Computed values

We ran DFT-PBEsol on the (111) surface of cubic BaCl2 (Fm-3m) (16.7 Å film) and found that its VBM depth below vacuum is 7.13 eV.
When a sheet of BiSbTe3 (R3m) (1 layer) is calculated with DFT (LDA), the calculated electronic band gap is 0.75 eV.
When the (100) surface of Zr2SnSiO8 (I-4m2) (6.8 Å film) is calculated with HSE06@PBE, the conduction band minimum below the vacuum level is 4.42 eV.
We ran DFT-PBE on P on the S site in calcium sulphide (CaS) (F-43m) (1 in 16) and found that its net spin magnetisation per cell is 0.995 μ_B and its largest local magnetic moment (spin contribution) is 0.314 μ_B.